| compound | case | method | remark | binding energy (positive if bound) relative to 2 separate atoms of interstitial F 0.1 Å into the amorphous Al2O3 (Fermi level at the VBM of monolayer WSe2) [eV] | binding energy (positive if bound) relative to 2 separate atoms of interstitial F 0.1 Å into the amorphous Al2O3 (Fermi level at mid-gap of monolayer WSe2) [eV] |
|---|---|---|---|---|---|
| Se vacancy with added 2 F near the interface of amorphous Al2O3 on monolayer WSe2 | d = 1.6 Å from interface 1 into ML WSe₂ | r2SCAN+rVV10 | one site in one model; includes a wider rearrangement of the stack; not checked against measurements | 1.94 | 0.53 |